Simulation summary

We ran HSEsol on RbLiPbCl6(11-20) surface (P312) (13.2 Å thick layer) and found that its calculated energy gap is 1.43 eV.
When the neutral Li vacancy in RbLiCdS2 (C2/m) (30-atom supercell, elemental reference states) is calculated with PBEsol, the defect formation energy is 3.30 eV.
When RhPt2Zn (I4/mmm) is calculated with PBEsol+DMFT, the calculated energy gap is 0.00 eV.
When Ca2HgSn(110) surface (Fm-3m) (10.7 Å thick layer) is calculated with rev-vdW-DF2 (remark: doubtful: it includes the strain energy of another functional's geometry), the specific surface energy is 0.72 J/m2.
When TlSe-type InGaTe2(100) surface (I4/mcm) (4.1 Å thick layer) is calculated with PBEsol, the specific surface energy is 0.27 J/m2.
We ran PET-OMat-S+D3(BJ) (machine-learned potential) on the neutral Hg vacancy (next to 1 S and 3 Se) in Cd4Hg3S6Se (R3m) (42-atom supercell, elemental reference states) and found that its defect formation energy is 1.73 eV.
When YScAlN3 (Cm) is calculated with PBEsol, the arithmetic mean of the Voigt and Reuss shear moduli is 108.9 GPa, the Young's modulus E in the Hill approximation is 268.3 GPa, the ΔH_mix relative to Sc2AlN3 (C2/m) and Y2AlN3 (C2/m) is 46.30 meV per atom, the Poisson's ratio from the Hill-averaged bulk and shear moduli is 0.232, the speed of sound (longitudinal, polycrystalline) is 8.008 km s⁻¹ and the polycrystalline transverse sound velocity is 4.731 km s⁻¹.
When the (10-11) surface of Co2PtNi2 (R-3m) (6.7 Å film) is calculated with r²SCAN+rVV10, the workfunction is 4.90 eV.
We ran MEAM (force field) on VNi5(100) surface (Cmmm) (3.5 Å thick layer) and found that its specific surface energy is 2.10 J/m2.
We ran r2SCAN on Mo2AlC (R3m) and found that its mean atomic volume is 13.2 Å^3/atom.
When NaLi2Sc6Nb3N12 (Fmm2) is calculated with PBEsol, the E_f is -1.51 eV per atom.
When the (001) surface of ErVO4 (I41/a) (8.3 Å film) is calculated with r2SCAN, the total magnetic moment per atom is 0.50 Bohr magnetons per atom.
When HgIn2PbCl4 (C2/m) is calculated with PBEsol (remark: doubtful: it relaxed to a cell whose proportions differ from the given one's by over 8%), the electron effective mass m* is 0.36 m_0.
We ran r²SCAN+SOC on the (100) surface of WP2 (C2/m) (11.1 Å film) and found that its density of states within about 0.2 eV of the Fermi energy is 0.397 states/eV per atom.
When CsZnBr3(001) surface (C2/m) (11.6 Å thick layer) is calculated with HSE06, the calculated lowest direct bandgap is 5.280 eV.
When Mg2In9Sn (P4/mmm) is calculated with PBEsol, the density of states within about 0.4 eV of the Fermi energy is 0.433 states/eV per atom.
When In2PAs(100) surface (Pca21) (10.9 Å thick layer) is calculated with GAM, the electron affinity is 4.27 eV.
When the (010) surface of ZrTi2Nb6 (C2/m) (6.9 Å film) is calculated with HSE12s, the density of states within about 0.2 eV of the Fermi energy is 1.085 states/eV per atom.
When the (110) surface of NbRu5Al4 (P4/mmm) (8.6 Å film) is calculated with r2SCAN, the specific surface energy is 2.43 J/m2.
When the neutral Sn vacancy in YRh2Sn (P63/mmc) (supercell of 32 atoms) is calculated with r2SCAN, the mean radial displacement of the defect's first coordination shell (positive outward) is -0.102 angstrom and the maximum host-atom displacement is 0.117 angstrom.
When Ir substituting for Ru in RuNi3Al4 (Cmmm) (1 in 4) is calculated with HSE06, the substitution energy E_sub is -0.35 eV.
We ran r2SCAN on Pt2AuZn6(010) surface (C2/m) (5.7 Å thick layer) (remark: doubtful) and found that its density of states within about 0.2 eV of the Fermi energy is 0.370 states/eV per atom.
We ran PET-MAD-S 1.6 (machine-learned potential) on Cs2KIrF6(110) surface (Fm-3m) (12.8 Å thick layer) and found that its specific surface energy is 0.45 J/m2.
When Ti incorporated on the Zr sublattice (site 3 of 3) in HfZr3C2N2 (Pmm2) (1 of 12 replaced) is calculated with MACE-MPA-0 (machine-learned potential), the substitution energy E_sub is 0.30 eV.